Computed values

r²SCAN gives orthorhombic Ti₂Mg₂CaO₇ (No. 36) an electron effective mass of 1.10 m0.
r²SCAN+rVV10 predicts that recoil-free γ-ray resonance absorption by neptunium-237 in orthorhombic NpUNaS₄ (No. 74) has a Np isomer shift relative to NpAl₂ of 20 mm/s.
r²SCAN gives Pu2C3 (I-43d) an interband imaginary permittivity ε″ at 0.5 eV of 50, an interband imaginary permittivity ε″ at 0.75 eV of 46, an interband imaginary permittivity ε″ at 1 eV of 29, an interband imaginary permittivity ε″ at 1.25 eV of 23, an interband imaginary permittivity ε″ at 1.5 eV of 19 and an interband imaginary permittivity ε″ at 2 eV of 15.
HSE06 predicts that tetragonal Fe₂LiF₆ (No. 102) has a calculated energy gap of 1.6 eV.
HSE06 gives tetragonal ReMnPb₂O₆ (No. 107) a calculated energy gap of 1.3 eV.
r²SCAN+rVV10 predicts that monoclinic VAtO₅ (No. 9) has a mean atomic volume of 13 Å3/atom.
r²SCAN predicts that orthorhombic CeSrLiS₃ (No. 62) has an electron effective mass of 3.50 m0.
r²SCAN predicts that tetragonal FeCr₄V₅ (No. 123) has a V 3d PDOS at E_F (states/eV/V atom) of 0.72, a Cr 3d PDOS at E_F (states/eV/Cr atom) of 0.50 and a Fe 3d PDOS at E_F (states/eV/Fe atom) of 0.23.
r²SCAN predicts that orthorhombic Ga₂InCu (No. 63) has a reflectance at a wavelength of 450 nm of 83 %, a reflectance at a wavelength of 550 nm of 84 %, a reflectance at a wavelength of 633 nm of 85 % and a reflectance at a wavelength of 650 nm of 85 %.
r²SCAN predicts that Y2Co3IrP4 (P-4m2) has a bulk modulus of 172 GPa.
r²SCAN predicts that monoclinic CeSe₂O₆ (No. 14) has a number of 5d electrons per cerium atom in filled states of 1.4, an occupied Ce 5d band centre relative to the VBM of -3.61 eV, a number of 4f electrons per cerium atom in filled states of 0.9, an occupied Ce 4f band centre relative to the VBM of -1.52 eV, a number of 4p electrons per selenium atom in filled states of 2.1 and an occupied Se 4p band centre relative to the VBM of -4.67 eV.
r²SCAN+rVV10 predicts that monoclinic ZrPaBr₅ (No. 11) has a nearest-neighbour Zr–Br distance of 2.72 angstrom and a nearest-neighbour Pa–Br distance of 2.94 angstrom.
r²SCAN gives monoclinic Ni₂MgCa₂ (No. 15) an optical dielectric constant (real part, 633 nm) of -7.1 and an imaginary dielectric function ε_2(633 nm) of 15.
r²SCAN predicts that tetragonal Rh₆CrSc (No. 123) has a ⟨q_Bader⟩(Sc) of 1.60 e, a ⟨q_Bader⟩(Cr) of 1.05 e and a ⟨q_Bader⟩(Rh) of -0.44 e.
r²SCAN gives tetragonal IrFeSrAs₂ (No. 119) a mean Bader basin volume V_Bader of Sr of 19.1 Å³, a mean Bader basin volume V_Bader of Fe of 12.1 Å³, a mean Bader basin volume V_Bader of Ir of 22.1 Å³ and a mean Bader basin volume V_Bader of As of 23.1 Å³.
r²SCAN+rVV10 predicts that orthorhombic PuCl₄ (No. 65) has an electron effective mass along [100] of 2.5 m0, a c-axis electron effective mass of 4.0 m0 and a b-axis electron effective mass of 11 m0.
r²SCAN predicts that tetragonal Ni₉TiGe₂ (No. 123) has a ΔH_f of -0.3 eV/atom.
r²SCAN+rVV10 gives rhombohedral HfCaSb₂ (No. 160) a ⟨q_Bader⟩(Ca) of 1.39 e, a ⟨q_Bader⟩(Hf) of 1.62 e and a ⟨q_Bader⟩(Sb) of -1.51 e.
r²SCAN gives orthorhombic CrCsO₃Cl (No. 62) a magnitude of the Cr quadrupole coupling constant of 23.7 MHz, a frequency of the uppermost Cr NQR line of 11.8 MHz, a chlorine electric field gradient (V_zz) of 15.2 ×10²¹ V/m², an EFG asymmetry (Cl) of 0.01, a magnitude of the Cl quadrupole coupling constant of 30.0 MHz and a frequency of the uppermost Cl NQR line of 15.0 MHz.
r²SCAN predicts that PmScS3 (Pnma) (remark: 4f levels left out) has an energy above the convex hull of 0.0 meV atom⁻¹ and a ρ of 4.31 g/cc.
r²SCAN+rVV10 predicts that monoclinic C₆H₈O₅ (No. 13) has a ΔH_f of -0.6 eV/atom.
r²SCAN+rVV10 shifted to the HSE06 gap gives monoclinic CuRbTe (No. 12) an index of refraction at 589 nm for light polarized 35° from the c-axis of 2.17, a refractive index n_b at 589 nm of 2.79 and a refractive index at 589 nm for light polarized at 47° to a of 2.79.
r²SCAN+rVV10 gives orthorhombic Ag₂TeSe₂S (No. 36) a mean atomic volume of 27 Å3/atom.
r²SCAN gives orthorhombic ScBiO₄ (No. 65) a G-modulus of 79.2 GPa, a Young's modulus E of 205 GPa, a Poisson's ratio of 0.29, a ρ of 6.83 g/cc, a bulk modulus of 162 GPa and an elastic anisotropy index Aᵁ of 1.9.
r²SCAN predicts that tetragonal ZnFeMn₆N₂ (No. 123) has a bulk modulus of 124 GPa.
r²SCAN predicts that Na2CaLaF8 (Pmmm) has a mean atomic volume of 14 Å3/atom.
r²SCAN+rVV10 gives triclinic CdBrCl₂ (No. 2) an energy above the convex hull of 49 meV atom⁻¹, a cohesive energy E_c of 2.38 eV/atom and a ρ of 3.77 g/cc.
r²SCAN + spin-orbit coupling predicts that BaCuScTe2S (Cmcm) has a spin splitting of the valence band of 0.00 meV, a valence-band spin-splitting constant of 0.00 eV Å, a spin-splitting energy ΔE (CB) of 0.00 meV and a coefficient α of the linear-in-k spin splitting in the conduction band of 0.00 eV Å.
r²SCAN+rVV10 gives tetragonal Bi₅Sr₈Cl (No. 82) an effective mass of electrons in the (001) plane of 0.19 m0 and a c-axis electron effective mass of 0.12 m0.
r²SCAN predicts that tetragonal Zn₂SeS (No. 115) has a ⟨q_Bader⟩(Zn) of 0.90 e, a ⟨q_Bader⟩(Se) of -0.84 e and a ⟨q_Bader⟩(S) of -0.96 e.
r²SCAN predicts that monoclinic U₂As (No. 11) has a closest U–U contact distance of 2.55 angstrom and a nearest-neighbour U–As distance of 2.94 angstrom.
r²SCAN shifted to the HSE06 gap gives LiNb3O8 (C2/c) a refractive index n_b at 589 nm of 2.23, an index of refraction at 589 nm for light polarized 43° from the c-axis of 2.30 and a refractive index at 589 nm for light polarized at 44° to a of 2.40.